{"formula": "rhombohedral Zn5HgCdTe7", "sg": "R3m", "xc": "CAM-B3LYP", "cell volume per atom [Å^3/atom]": 30.8}
{"formula": "Rh2Cd3AuZn6", "sg": "I4mm", "xc": "PET-OMat-S (machine-learned potential)", "remark": "doubtful: the cell and its end members may not have kept one structure", "mixing enthalpy with respect to P4/mmm RhAu2Zn3 and P4/mmm RhCd2Zn3 [meV atom⁻¹]": -7.132}
{"formula": "rhombohedral Al2PAs", "sg": "R-3m", "case": "+2.4% biaxial strain in the (0001) plane, other dimensions held", "xc": "rVV10", "near-Fermi-level density of states (DOS, window half-width ≈ 0.2 eV) [states/eV per atom]": 0.374}
{"formula": "orthorhombic Zn3Pd", "sg": "Cmcm", "xc": "DFT (PBEsol)", "λ_ep": 0.438, "average distance an electron travels between collisions at 300 K [nm]": 10.26}
{"formula": "rhombohedral InLi2RbCl6", "sg": "R-3", "xc": "PET-MAD-S 1.6 (machine-learned potential)", "heat of formation [eV atom⁻¹]": -1.88}
{"formula": "ZrAs", "sg": "P63/mmc", "case": "started as NiAs type", "xc": "hybrid DFT (HSE06)", "remark": "doubtful: it includes the strain energy of another functional's geometry", "heat of formation [eV atom⁻¹]": -1.27}
{"formula": "trigonal Mg5SrAs4", "sg": "P-3m1", "xc": "rMS-RPBEl", "hole conductivity effective mass (directional harmonic mean) [m_e]": 0.247}
{"formula": "tetragonal Ga3PAs2", "sg": "I-4m2", "xc": "WC", "theoretical bandgap [eV]": 0.72}
{"formula": "rutile ruthenium dioxide", "case": "-2.25% biaxial strain in the (001) plane", "xc": "PET-OMat-S (machine-learned potential)", "E(ε) − E(0) [meV atom⁻¹]": 14.61, "mean in-plane stress σ_∥ (positive = tensile) [GPa]": -10.26}
{"formula": "monoclinic ZnMgGe2O6", "sg": "C2/c", "xc": "evGW0@PBEsol", "theoretical bandgap [eV]": 4.98}
{"formula": "tetragonal ZnTiN2 (zinc titanium nitride)", "sg": "I-42d", "case": "+4.5% biaxial strain in the (001) plane, other dimensions held", "xc": "DFT (PBEsol)", "E(ε) − E(0) [meV atom⁻¹]": 46.40, "mean in-plane stress σ_∥ (positive = tensile) [GPa]": 13.29}
{"formula": "rhombohedral HfLa2MgO6", "sg": "R-3", "xc": "DFT (PBEsol)", "cell volume per atom [Å^3/atom]": 12.8}
{"formula": "tetragonal CdLiKS2", "sg": "I-4m2", "case": "on the lattice of KLiZnS2", "xc": "HSE06+BSE", "n_BSE(589 nm)": 2.371}
{"formula": "Ca4Ir2InGaN2", "sg": "I4/mmm", "xc": "HISS", "cell volume per atom [Å^3/atom]": 19.5}
{"formula": "tetragonal Sn2AuSrSi", "sg": "I4mm", "xc": "MS1", "cell volume per atom [Å^3/atom]": 24.4}
{"formula": "RuNi2Cu", "sg": "P-6m2", "case": "-2.25% uniaxial strain along [1-100]", "xc": "DFT (r2SCAN)", "lattice parameter a [Å]": 2.540, "lattice constant c [Å]": 8.139, "D_calc [g cm⁻³]": 10.13, "⟨d_NN⟩ [Å]": 2.507, "min. Ru–1NN distance [Å]": 2.523, "maximum distance from Ru to its first-shell neighbors [Å]": 2.605}
{"formula": "NaCeOsH6", "sg": "F-43m", "case": "at 8 GPa", "xc": "DFT (r2SCAN)", "magnetization M [μ_B/atom]": 0.11}
{"formula": "trigonal Sn2ZrO6", "sg": "P-31m", "xc": "hybrid DFT (HSE06)", "single-crystal elastic constant C13 [GPa]": 149.5, "single-crystal elastic constant C33 [GPa]": 245.4, "single-crystal elastic constant C44 [GPa]": 135.0, "Poisson's ratio (Voigt–Reuss–Hill average)": 0.285, "aggregate compressional wave velocity V_P [km/s]": 7.320, "speed of sound (shear waves, polycrystal) [km/s]": 4.016}
{"formula": "orthorhombic SnSi3", "sg": "Cmcm", "xc": "GFN1-xTB (tight binding)", "cell volume per atom [Å^3/atom]": 23.8}
{"formula": "Hf3In2Al", "sg": "P4/mmm", "xc": "MACE-MPA-0 (machine-learned potential)", "single-crystal elastic constant C44 [GPa]": 83.26, "Poisson's ratio (Voigt–Reuss–Hill average)": 0.282, "aggregate compressional wave velocity V_P [km/s]": 4.132, "speed of sound (shear waves, polycrystal) [km/s]": 2.277, "elastic Debye temperature θ_D [K]": 275.2}
{"formula": "LaYS2", "sg": "P4/mmm", "xc": "SOGGA11", "heat of formation [eV atom⁻¹]": -2.13}
{"formula": "orthorhombic In2Rh4NbTa3", "sg": "Amm2", "xc": "OFR2", "near-Fermi-level density of states (DOS, window half-width ≈ 0.2 eV) [states/eV per atom]": 0.755}
{"formula": "rhombohedral AlCl3 (aluminum chloride)", "sg": "R-3", "case": "at 1.5 GPa", "xc": "DD-RSH-CAM", "theoretical bandgap [eV]": 8.74}
{"formula": "cubic AlMn2Mo", "sg": "Fm-3m", "xc": "DFT (r2SCAN)", "remark": "doubtful", "heat of formation [eV atom⁻¹]": -0.15}
{"formula": "tetragonal Fr2AsOCl4F", "sg": "I4mm", "case": "-2.4% uniaxial strain along [001]", "xc": "PBEsol+SOC", "theoretical bandgap [eV]": 2.06}
{"formula": "GaAl2BP4", "sg": "R3m", "case": "+2.4% biaxial strain in the (0001) plane, other dimensions held", "xc": "DFT (PBEsol)", "E(ε) − E(0) [meV atom⁻¹]": 13.71, "mean in-plane stress σ_∥ (positive = tensile) [GPa]": 4.808}
{"formula": "tetragonal Hg4MgS5", "sg": "I-4m2", "xc": "BLYP+D3(BJ)", "hole conductivity effective mass (directional harmonic mean) [m_e]": 0.145}
{"formula": "monoclinic BiLaRb2S4", "sg": "P2/m", "xc": "vdW-DF3-opt1", "CBM effective mass [m_e]": 0.40}
{"formula": "tetragonal GaCa3N3", "sg": "P4/mmm", "xc": "hybrid DFT (HSE06)", "heat of formation [eV atom⁻¹]": -0.64}
{"formula": "rhombohedral Al2Ga5As4Sb3", "sg": "R3m", "xc": "DFT (r2SCAN)", "heat of formation [eV atom⁻¹]": -0.35}
{"formula": "orthorhombic Zn5SeTe4", "sg": "Imm2", "xc": "PET-OMat-S (machine-learned potential)", "remark": "without LO-TO splitting", "highest Γ-point phonon frequency [cm-1]": 200}
{"formula": "rhombohedral SnBaK2I6", "sg": "R3", "xc": "DFT (PBEsol)", "CBM effective mass [m_e]": 0.88}